Calculated properties

## perovskite (SrHfO3)_8 cell with 1 O missing and Er occupying 2 of the Hf positions, lowest arrangement found, stress-free, space group Pm, pseudocubic axes a ≤ b ≤ c, single domain at 0 K and fixed strain
r²SCAN+rVV10 with PBEsol's Born charges and ε∞ results
remark: not checked against measurements
effective dielectric constant along the a axis over a ±1 MV/cm field range: 29.3
ΔP_a at E = 1 MV/cm: 2.50 μC cm⁻²
energy-storage density W at E = 1 MV/cm (E ∥ a): 1.26 J/cm³

## amorphous In-Ga-Zn oxide (In:Ga:Zn = 2:1:1), H atom (of a hydroxyl; nearest O at 0.981 and 2.07 Å; its O has Ga at 1.91 Å (which has 4 O), Zn at 2.00 Å (4 O), In at 2.47 Å (7 O)) at interstitial H (charge -1; as a hydroxyl; nearest metals Ga at 2.2 Å, Zn at 2.3 Å, In at 2.4 Å, In at 3.0 Å and In at 3.0 Å)
LAK on r²SCAN geometries results
remark: such values missed their lab check, which had only other elements; a learned potential made the glass; it may ionize in a larger cell; metals trap two of the electrons, and in HSE06 such forms are almost never as stable as charge +1
²H quadrupole coupling C_Q (eQV_zz/h): 0.250 MHz
EFG tensor asymmetry: 0.05

## TS-1 of Si-Si bond breaking by HF in the silicon model cluster Si(OH)3-SiH2SiH3 in aqueous solution, 3 further explicit waters, etchant at 1 mol/L, associative path; at this point: Si-F forms
B3LYP-D4/C-PCM results
Si–Si distance to the leaving group: 2.337 angstrom
imaginary-mode frequency ν_i (magnitude): 139 1/cm
length of the partially formed Si-F bond: 2.160 angstrom
bond angle between the attacking and departing groups: 79 degrees

## zinc-blende SiGe (#216), vacancy–Ga complex (VGe–GaSi), an ordered alloy, net spin 1 μB at charge 0 and 2 μB at charge -1
r2SCAN results
remark: the same atoms are lower as another defect; the spin is unsure; such values missed their lab check
E_rel (q = 0, from the q = -1 geometry): 0.04 eV
Huang–Rhys factor for lattice relaxation after the charge-state change -1 → 0, evaluated in charge state 0: 5.3
ħω_eff, charge state q = 0, along the 0/-1 configuration coordinate: 8 meV
E_rel (q = -1, from the q = 0 geometry): 0.11 eV
Huang–Rhys factor for lattice relaxation after the charge-state change 0 → -1, evaluated in charge state -1: 9.8
ħω_eff, charge state q = -1, along the 0/-1 configuration coordinate: 11 meV

## aqueous ligand exchange reaction [Hf(OH)6]²⁻ + C6H6O3 → [Hf(C6H5O3)(OH)5]²⁻ + H2O, ligand, in any protonation state: maltolate
r²SCAN-D4/SMD//B3LYP-D4 with 12 explicit outer waters results
remark: not checked against measurements, and ωB97M-V/SMD's mean absolute error on binding constants is 2.5 log units; a structure keeps a stray imaginary mode
log_10 K (25 °C): 5.5

## bare W(110), C atom (bonded to H and 2 C, and to W of the surface; one of 2 alike) of intact adsorbed benzotriazole, coverage 0.88 per nm²
PBEsol ΔSCF on r²SCAN+rVV10 geometries results
remark: not checked against measurements
core-level C 1s binding-energy shift (relative to C bonded to H and 2 C in gaseous benzotriazole, a mean over 2 such atoms, after adding the adsorbate-free surface's work function): -1.62 eV

## single Sb adatom on a WS2 monolayer
rev-vdW-DF2 results
remark: the same calculation in r2SCAN+rVV10 missed its lab check on barriers; a closer site of lower spin may have been missed
E_d (hopping, easiest direction): 0.018 eV

## alpha-Al2O3 (#167), vacancy–Hf complex (VAl–HfAl), in its lowest form at each charge
DD-r²SCAN results
remark: the supercell may bias an open shell's anisotropy; not checked against measurements
lowest principal value of the force dipole tensor at defect charge q = 0 (positive when it dilates the crystal): 13.6 eV
P_2 (q = 0), elastic dipole tensor eigenvalue with P_1 ≤ P_2 ≤ P_3 (positive for expansion): 22.2 eV
largest principal value of the elastic dipole tensor in charge state 0 (positive for lattice expansion): 29.8 eV

## hydroxylated monoclinic HfO2(-111) slab carrying 2.3 terminal OH groups, 2.3 bridging OH groups and 2.3 H2O molecules per square nanometer of surface, C atom (in C2H5Zn; bonded to 3 H and C) of the adsorbed product of the step O-H* + ZnEt2 → O-ZnEt* + C2H6, coverage 0.76 per nm²
PBEsol ΔSCF on r²SCAN+rVV10 geometries results
remark: its lab check passed, but had no case like this; the product may have lower forms
C 1s binding energy (referenced to the vacuum level of the adsorbate-free surface, calibrated to one measured line): 289.44 eV

## excess Ti atom in non-crystalline Si4O5N2, charge +1, mean over cells
r²SCAN+rVV10 on r²SCAN geometries results
remark: not checked against measurements; a learned potential made the glass; an electronic state is unsure; a saddle is unconfirmed
E_m for migration 10 Å away from the lowest-energy site: 2.60 eV

## PH3 adsorbed on bare IrO2(110), coverage 0.83 per nm², intact
r²SCAN+rVV10 results
remark: the thin slab distorts; at best metastable, as a reacted form is lower in r2SCAN+rVV10
E_def,surf: 0.28 eV
adsorbate deformation energy: 0.17 eV
interaction term of the adsorption energy, with adsorbate and surface in their deformed geometries: -3.14 eV
nonlocal correlation contribution to the adsorption energy (dispersion): -0.25 eV
change in vibrational zero-point energy (ZPE) due to adsorption: 0.12 eV
highest adsorbate harmonic frequency: 2470 1/cm

## a-InGaO (In:Ga = 3:1), O atom (neighbours Ga at 1.97 Å (which has 6 O), In at 2.10 Å (5 O), In at 2.19 Å (6 O), In at 2.29 Å (6 O)), defect-free, quenched sample 7
r2SCAN results
remark: not checked against measurements; a learned potential made the glass
initial-state O 1s core-level shift (CLS) from the mean O binding energy in the defect-free film: 0.22 eV

## gaseous SbMe2(NiPr2), name: (diisopropylamido)dimethylantimony
binary-encounter-Bethe (BEB) theory on Hartree-Fock orbitals with an ωB97M-V threshold results
remark: not checked against measurements
electron energy at which the ionization cross section peaks: 72 eV

## NbSi2 (P6222)
RPBE on rescaled r²SCAN geometries results
ΔE_f: -0.53 eV per atom
observed: formation enthalpy = -32.1 kcal/mol (298 K)

## reaction Si3H8* → SiH3SiH2* + SiH3* on Si-terminated tetragonal MoSi2(112) precovered with 3.6 (Cp) per nm², 1.65 nm² cell
r²SCAN+rVV10//rev-vdW-DF2 results
remark: not checked against measurements; the layer rearranges into a higher form than its reference, and a lower one may exist; the search may have missed a lower arrangement of the layer
ΔE_r (each adsorbed species calculated separately): -0.08 eV

## Cl-covered Ge(001)-2×1, reaction P(SiH3)3(g) + Cl* → P(SiH3)2* + SiH3Cl(g) (exchange with a surface group; the two bonds swap partners) at a surface Ge atom, 2.56 nm² cell
rev-vdW-DF2//r²SCAN+rVV10 results
remark: not checked against measurements
activation energy from the adsorbed state: 0.67 eV
transition state energy with respect to the isolated reactants: 0.32 eV
activation energy of the reverse reaction starting from the adsorbed products: 0.63 eV

## SiOCN glass (H atomic fraction 11%, model stoichiometry Si40O40N18C10H14), reaction Si-C + HBr → Si-Br + H-C of one molecule with one Si-C bond, at one 1.98 Å bond picked for a low transition state and for a low product, with the attacked Si bonded to 2 O, 1 N and 1 C, and the leaving C to 2 H and 2 Si at angles of 97°, 109° and 140° to the bond
r²SCAN+rVV10 results
remark: the glass is a bond-switching model
zero-point energy correction to the pre-reaction complex energy (relative to the free gas and the empty glass): 0.04 eV
ZPE(TS) − ZPE(free gas) − ZPE(empty glass): -0.01 eV
ZPE correction to the reaction energy (from the gas-phase molecule and pristine glass): 0.17 eV

## amorphous InGaZnO4, metal atom (of those within 4 Å) whose 1s level changes most at interstitial H (charge +1)
HSE06 ΔSCF on r²SCAN geometries results
remark: not checked against measurements; a learned potential made the glass; without the cell's charged background, about 0.2 eV higher per unit of positive charge; some sites include a lasting rearrangement of the glass
Ga 2p BE shift vs. the defect-free film's Ga mean (average of 26 Ga sites): 0.30 eV
minimum Ga 2p core-level binding-energy shift over 26 Ga sites (relative to the Ga mean in the defect-free film): -0.16 eV
highest Ga 2p core-level shift among 26 Ga sites, relative to the mean Ga 2p binding energy of the defect-free film: 0.69 eV
mean Ga 2p binding energy of the 18 sites bound to 4 O minus that of all Ga atoms in the defect-free film: 0.33 eV
In 3d BE shift vs. the defect-free film's In mean (average of 13 In sites): 0.11 eV

## dried amorphous SiO2, with strained, exposed Si and 1.4 free OH per nm², O atom (in C8H11O2Si; bonded to C and Si; one of 2 alike) of reacted SiPh(OMe)3 (split into C8H11O2Si (on O) and CH3O (on Si)), coverage 0.69 per nm²
r²SCAN ΔSCF on r²SCAN+rVV10 geometries results
remark: not checked against measurements; one small patch, and a learned potential made the glass; the surface is metastable, as it has a lower form; other products may be lower
initial-state part of the O 1s shift (relative to O bonded to C and Si in gaseous SiPh(OMe)3): -0.24 eV

## a-GaZnO (Ga:Zn = 1:5), Zn atom (bonded to 4 O; 2.46 Å from the defect) at interstitial H (charge -1; as a hydroxyl; nearest metals Zn at 2.5 Å, Zn at 2.5 Å, Zn at 2.8 Å, Zn at 2.9 Å and Ga at 3.0 Å)
HSE06 on r²SCAN geometries results
remark: such values missed their lab check; a learned potential made the glass; metals trap two of the electrons, and in HSE06 such forms are almost never as stable as charge +1; includes a lasting rearrangement of the glass
⁶⁷Zn quadrupolar coupling constant C_Q: -20.9 MHz

## V2N (P-31m), dissolved Mg, rich limits set by the pure elements or spontaneous vacancies, ignoring other compounds
r2SCAN results
remark: not checked against measurements
equilibrium activation energy for diffusion by the interstitial mechanism, relative to its most stable site (V-rich limit): 6.20 eV
equilibrium activation energy for diffusion by the interstitial mechanism, relative to its most stable site (N-rich limit): 7.84 eV

## HfZrO4 (Pc), Al on Zr's site next to N on O's site, polar orthorhombic phase, Hf and Zr in alternate (001) planes, charge +3, spin 1/2, on the O site with 1 Hf and 2 Zr at a mean 2.11 Å, about C1 symmetry, nucleus: O with 1 Al at 1.90 Å, 1 Zr at 2.16 Å and 2 Hf at 2.22 to 2.27 Å, 2.59 Å from the atom with the most spin
HSE06 results
¹⁷O A_iso: -0.66 MHz
anisotropic part b of the ¹⁷O hyperfine interaction (A∥ = a_iso + 2b): -2.11 MHz
¹⁷O quadrupole coupling constant: -2.06 MHz
asymmetry parameter of the electric-field-gradient (EFG) tensor: 0.46
N↑ − N↓ in the atom's Voronoi cell: 0.011 electrons
site-projected net spin of p character (PAW sphere): 0.008 electrons

## β-Si3N4(0001) (OH: 6.0 nm⁻², NH: 6.0 nm⁻²), band of the N-H stretch of hydrogen-bonded NH bonded to two Si (one mode per cell) at the reacting site before the step O-H* + Hf(NMe2)4 → O-Hf(NMe2)3* + HNMe2, 1.5 nm² cell
r²SCAN+rVV10 results
remark: such values missed their lab check in r2SCAN+rVV10; rough for a hydrogen-bonded group
anharmonic wavenumber ν̃_anh (Morse approximation): 3240 1/cm

## Ru2Al3 (I4/mmm), Os migration by the vacancy mechanism, on Al's site, paired with a vacancy of Al
r2SCAN results
QTAIM (Bader) net atomic charge of Os at the saddle point: -1.23 e
magnetic moment of Os at the transition state: 0.49 μB
relaxation volume ΔV_rel at the transition state: -4.0 Å3
shortest Os–Ru separation in the transition-state geometry: 2.52 angstrom
shortest Os–Al separation in the transition-state geometry: 2.56 angstrom